- (111)-oriented cubic Al2Ti surface (Fm-3m), slab thickness = 10.7 Å: DFT (PBE) (remark: doubtful: the cells may differ in a second way, such as a distortion that only some of them made, so their differences needn't come from the stated change) surface energy γ 0.62 J/m2
- trigonal ordered In0.5Al0.5N (P3m1), neutral V_Al center, 36-atom simulation cell, with respect to the elemental phases: DFT (PBEsol) energy of formation 8.73 eV
- (001)-oriented cubic nickel surface (Fm-3m), slab thickness = 10.4 Å: EAM (force field) surface energy γ 1.88 J/m2 [experimental value: Ni (Fm-3m): mean surface energy 2.28 J/m²]
- (010)-oriented orthorhombic titanium(IV) oxide surface (Pnma), slab thickness = 5.7 Å: PBE+U calculated energy band gap 3.63 eV [experimental value: bulk TiO2 (anatase, I41/amd): band gap 3.25 eV]
- (111)-oriented cubic tellurium surface (Pm-3m), slab thickness = 14.5 Å: DFT (PBEsol) mean NN distance 3.057 Å, extent of the slab's atomic coordinates along the surface normal 12.26 Å, shortest nearest-neighbor distance 3.018 Å
- trigonal MgCdZn2O4 (P3m1): HSE06@PBE calculated minimum direct energy gap 2.032 eV
- rhombohedral Al6WO12 (R-3): MACE-MPA-0 (machine-learned potential) atomic volume 9.3 Å³/atom
- HgMg4Te5 (I-4), (100) surface, 20.4 Å film: r2SCAN meta-GGA calculated minimum direct energy gap 2.047 eV